Computed values

Ba₂ZnSeO₆ (space group Fm-3m, cubic) by r2SCAN+D3(BJ) -> calculated E_g^dir 0.206 eV
cubic strontium difluoride by TASK -> calculated E_g^dir 10.50 eV
SiGe (space group Imm2, orthorhombic), at 2 GPa by HSE06 hybrid DFT -> calculated E_g^dir 0.842 eV
KLuO₂ (space group P6₃/mmc, hexagonal), +2.25% shear deformation between [1-100] and [11-20] by MS2 -> calculated E_g^dir 3.803 eV
MgZnCd2Te4 (space group Cm), +3% biaxial strain in the (010) plane, other dimensions held by GW (G0W0 from r2SCAN) -> calculated E_g^dir 1.900 eV
In₆P₂AsSb₃ (space group P3m1, trigonal) by r2SCAN0 -> calculated E_g^dir 0.372 eV
CdZn₃S₂Se₂ (space group R3m, rhombohedral), using the MgZn₃S₂Se₂ cell parameters by evGW@r2SCAN -> calculated E_g^dir 2.304 eV
Mo₂W₂Se₇S (space group Cm, monoclinic), -0.5% uniaxial strain parallel to [001] by HSE06+D3(BJ) -> calculated E_g^dir 1.544 eV
In₂Ga₄P₃Sb₃ (space group P3m1, trigonal) by r2SCANh -> calculated E_g^dir 0.445 eV
Cs₂RbSbF₆ (space group Fm-3m, cubic) by DFT-LDA -> calculated E_g^dir 3.955 eV
Cd₃STe₂ (space group Imm2, orthorhombic) by TASK -> calculated E_g^dir 1.811 eV
AlGa₃S₂Se₄ (space group Cm, monoclinic) by r2SCAN meta-GGA -> calculated E_g^dir 2.360 eV